Simulation summary

At the r2SCAN+rVV10 level, C19H14N4OS (P-1) shows a 2p orbital population per C atom (occupied states) of 2.7, an occupied C 2p band centre relative to the VBM of -4.73 eV, a 1s orbital population per H atom (occupied states) of 0.7, an occupied H 1s band centre relative to the VBM of -5.45 eV, a 2p orbital population per O atom (occupied states) of 4.6 and an occupied O 2p band centre relative to the VBM of -3.39 eV.